Crystal; Symmetry; Functional; Hole density of states mass [m_e]; Effective density of valence states at 300 K [per cm³]; Distance to the next valence band [eV]
arsenic triselenide (As2Se3); P21/m; r2SCAN+rVV10; 1.9; 6.8e+19; 0.00
NaAuSiH6; P1; r2SCAN+rVV10; 3.2; 1.4e+20; 0.55
C6H17Ag2N3O5S2; P21; r2SCAN+rVV10; 8.1; 5.8e+20; 0.13
CuC6N2H4SCl; Ima2; r2SCAN+rVV10; 7.2; 4.9e+20; 0.00